ScMg5 (space group Cmmm) was studied in r2SCAN, where its width of the hyperbolic frequency range equals 0.00 eV and its average interband ε₂ between 800 and 2500 nm equals 45. LiCa2InCl6 (space group R3) was studied in r2SCAN+rVV10, where its m* of holes parallel to the (001) plane equals 8.6 m_e and its hole effective mass along the c axis equals 2.3 m_e. Within r2SCAN, AlGe (space group Cm) is found to have a (ρλ)_max (worst transport axis) of 193 ×10⁻¹⁶ Ω m². RbSr2NbO5 (space group Immm) was studied in r2SCAN, where its energy above the hull (EAH) equals 6 meV per atom, its cohesive energy E_c equals 5.68 eV per atom and its ρ equals 4.97 g cm⁻³. Ta3NbC2As2 (space group P3m1) was studied in r2SCAN, where its L* value equals 78, its redness (a*) equals 0.00, its color parameter b* equals 7 and its CIELAB chroma C* equals 7. DyNiAl (space group P-62m) was studied in r2SCAN, where its ΔH_f equals -0.62 eV per atom. Mg8Ir2In (space group Cm) was studied in r2SCAN, where its N(E_F) equals 0.36 per eV per atom. La5Au2Sb (space group I4/mcm) was studied in r2SCAN, where its cell volume per atom equals 30.9 A^3/atom. Within r2SCAN+rVV10 shifted to the HSE06 gap, CH8BN (space group Pnma) is found to have a refractive index along the a axis at 589 nm of 1.56, a refractive index at 589 nm for light polarized along b of 1.57 and a refractive index n_c at 589 nm of 1.53. Fr4FeSbCl12 (space group P4/mmm) was studied in r2SCAN+U+rVV10, where its energy separation to the next valence band of the same spin equals 0.01 eV. Within r2SCAN, LaRhF6 (space group R-3) is found to have a 2p-projected electron count per F site in the occupied bands of 5.5 and a centroid of the occupied F 2p PDOS (E_VBM = 0) of -4.15 eV. Within r2SCAN, MgMn2AuN (space group P4/mmm) is found to have an interband part of Im ε(ω) at a photon energy of 0.5 eV of 33, an interband part of Im ε(ω) at a photon energy of 0.75 eV of 27, an interband part of Im ε(ω) at a photon energy of 1 eV of 20, an interband part of Im ε(ω) at a photon energy of 1.25 eV of 10, an interband part of Im ε(ω) at a photon energy of 1.5 eV of 9.7 and an interband part of Im ε(ω) at a photon energy of 2 eV of 12. CaMg8Zn4 (space group I4/mmm) was studied in r2SCAN, where its ΔH_f equals -0.12 eV per atom. Ti2TaGaC2 (space group P63/mmc) was studied in r2SCAN, where its EFG V_zz (C) equals 0.35 ×10²¹ V/m² and its asymmetry parameter of the electric field gradient at C equals 0.00. CaTi2TeO8 (space group C2/m) was studied in r2SCAN shifted to the HSE06 gap, where its photon energy at which the direct absorption coefficient reaches 1 μm⁻¹ equals 4.55 eV, its computed energy difference ΔE (absorption onset minus band gap) equals 0.86 eV, its photon energy at which the direct absorption coefficient reaches 10 μm⁻¹ equals 4.94 eV, its α_dir(589 nm) equals 0.00 per μm and its ideal solar conversion efficiency of a 0.5 micron thick PV cell without phonon-assisted absorption equals 0.0 %. ScTaNi2Pt4 (space group Pmm2) was studied in r2SCAN, where its Sc 3d PDOS at E_F (states/eV/Sc atom) equals 0.37, its Ta 5d PDOS at E_F (states/eV/Ta atom) equals 0.51, its Ni 3d PDOS at E_F (states/eV/Ni atom) equals 0.84 and its Pt 5d PDOS at E_F (states/eV/Pt atom) equals 0.25. LiRaYS3 (space group Cmcm) was studied in r2SCAN shifted to the HSE06 gap, where its zero-frequency electronic refractive index equals 2.23, its clamped-ion dielectric permittivity ε(∞) equals 4.97, its refractive index at 589 nm equals 2.33, its static electronic birefringence equals 0.047, its Δn(589 nm) equals 0.059 and its Abbe coefficient equals 17. Within r2SCAN, La2MgIn (space group Pmmm) is found to have a cell volume per atom of 30.9 A^3/atom. AlAsS4 (space group I222) was studied in r2SCAN+rVV10, where its conduction-band effective mass equals 1.00 m_e. CuGa5 (space group P21/m) was studied in r2SCAN, where its λ at the reflectance dip equals 620 nm and its reflectance at the local minimum of the reflection spectrum equals 70 %. La2PuO6 (space group Immm) was studied in r2SCAN+U, where its ΔH_f equals -3.32 eV per atom. SmCo4B4 (space group P42/n) was studied in r2SCAN, where its ΔH_f equals -0.42 eV per atom. Cs2CePaSe4 (space group P2/m) was studied in r2SCAN+rVV10, where its closest Pa–Se contact distance equals 2.94 angstrom, its closest Ce–Se contact distance equals 3.00 angstrom and its closest Cs–Se contact distance equals 3.56 angstrom. Within r2SCAN, TaNiIr2 (space group P4/mmm) is found to have a closest Ni–Ir contact distance of 2.69 angstrom and a closest Ta–Ir contact distance of 2.69 angstrom.